DFT results

| crystal | space group | system | method | remark | result |
|---|---|---|---|---|---|
| SrNbO3 | R-3c | - | r2SCAN meta-GGA | - | density of states within about 0.4 eV of the Fermi level 0.258 states/eV per atom |
| Hf2TiSnSe8 | C2/m | - | DFT-LDA | - | density of states within about 0.4 eV of the Fermi level 0.255 states/eV per atom |
| 1T-NbTe2 | - | - | HSEsol | - | density of states within about 0.4 eV of the Fermi level 0.511 states/eV per atom |
| Sn7S2SeTe4 | R3m | on the lattice of Ge7S2SeTe4 | r2SCAN meta-GGA | - | density of states within about 0.4 eV of the Fermi level 0.172 states/eV per atom |
| LuAg2In | I4/mmm | - | PBEsol+SOC | - | density of states within about 0.4 eV of the Fermi level 0.340 states/eV per atom |
| Ti6C3N2 | C2/m | - | WC | - | density of states within about 0.4 eV of the Fermi level 0.354 states/eV per atom |
| rock-salt ZrN | Fm-3m | - | LAK | - | density of states within about 0.4 eV of the Fermi level 0.332 states/eV per atom |
| YMnNiGe2 | F222 | - | r2SCAN meta-GGA | - | density of states within about 0.4 eV of the Fermi level 0.406 states/eV per atom; spin polarisation near the Fermi level -4.91 %; largest spin moment on one atom 3.657 μB |
| BaPdZnGa | Cm | - | optPBE-vdW | - | density of states within about 0.4 eV of the Fermi level 0.642 states/eV per atom |
| Ti5Pb | P2/m | - | GAM | - | density of states within about 0.4 eV of the Fermi level 1.342 states/eV per atom |
| Sn3Ge2Se10 | P-3m1 | - | SOGGA | - | density of states within about 0.4 eV of the Fermi level 0.333 states/eV per atom |
| BaSrIn2N2 | Imma | - | rev-vdW-DF2 | - | density of states within about 0.4 eV of the Fermi level 0.217 states/eV per atom; energy of mixing from SrInN and BaInN in the P4/nmm structure 20.45 meV/atom |
| YZnPtGe2 | F222 | - | HSE03 | - | density of states within about 0.4 eV of the Fermi level 0.179 states/eV per atom |
| YCuIn3 | Fmm2 | - | r2SCAN meta-GGA | - | density of states within about 0.4 eV of the Fermi level 0.249 states/eV per atom; highest zone-centre vibration of the computed cell 243.6 cm⁻¹ |
| Ta2Nb3TiC6 | P3m1 | - | r2SCAN meta-GGA | - | density of states within about 0.4 eV of the Fermi level 0.324 states/eV per atom |
| A15 V3Pd | Pm-3n | - | HSEsol | - | density of states within about 0.4 eV of the Fermi level 0.839 states/eV per atom |
| Ga2AlN2As | P3m1 | external pressure of 4 GPa | HSE06 hybrid DFT | - | density of states within about 0.4 eV of the Fermi level 0.082 states/eV per atom |
| Ba2SrLa3Ca6 | I4mm | -1.5% biaxial strain in the (110) plane | r2SCAN meta-GGA | - | density of states within about 0.4 eV of the Fermi level 1.409 states/eV per atom; energy relative to the unstrained cell 1.282 meV/atom; mean in-plane stress, positive in tension -0.307 GPa |
| 1T-PtSe2 | - | - | r2SCAN+D3(BJ) | - | density of states within about 0.4 eV of the Fermi level 0.189 states/eV per atom; highest zone-centre vibration of the computed cell 228.5 cm⁻¹ |
| Nb3V2Zn | Cmmm | - | SCAN | - | density of states within about 0.4 eV of the Fermi level 1.156 states/eV per atom |
| Au4Pb4Bi3Sb | P-43m | - | SCAN | doubtful | density of states within about 0.4 eV of the Fermi level 0.336 states/eV per atom |
| Y6C3Se2S | C2/m | biaxially strained by +1.5% in the (001) plane | DFT-LDA | - | density of states within about 0.4 eV of the Fermi level 0.155 states/eV per atom |
| Ca3TaO4 | P2/c | - | DFT (PBEsol) | - | density of states within about 0.4 eV of the Fermi level 0.157 states/eV per atom |
| BaMgZn2Ge2 | C2/m | - | BEEF-vdW | - | density of states within about 0.4 eV of the Fermi level 0.228 states/eV per atom |
| CrRh2Sn | I4/mmm | - | rev-vdW-DF2+SOC | - | density of states within about 0.4 eV of the Fermi level 0.622 states/eV per atom; largest spin moment on one atom 2.798 μB; largest orbital moment on one atom, in size 0.021 μB |
| Hf4Nb4Ni3Pd | I4mm | - | WC | - | density of states within about 0.4 eV of the Fermi level 0.815 states/eV per atom |
| WTiSe3Te | P3m1 | - | r2SCAN-L | - | density of states within about 0.4 eV of the Fermi level 0.403 states/eV per atom |
| Ag3AlB8 | P6/mmm | using the Mg3AlB8 cell parameters | r2SCAN+rVV10 | - | density of states within about 0.4 eV of the Fermi level 0.221 states/eV per atom |
| Ta8AlGaGe2 | P422 | - | rSCAN | - | density of states within about 0.4 eV of the Fermi level 0.548 states/eV per atom |
| Hf2Pd3PtAu2 | C222 | - | r2SCAN+SOC | - | density of states within about 0.4 eV of the Fermi level 0.286 states/eV per atom |
| Cr2W | Fmmm | - | HSE06 hybrid DFT | - | density of states within about 0.4 eV of the Fermi level 0.437 states/eV per atom; highest zone-centre vibration of the computed cell 400.5 cm⁻¹ |
| Ti10CdIn | C2/m | - | r2SCAN meta-GGA | - | density of states within about 0.4 eV of the Fermi level 1.222 states/eV per atom; highest zone-centre vibration of the computed cell 263.0 cm⁻¹; energy of mixing from Ti5In and Ti5Cd in the Cmmm structure -2.936 meV/atom |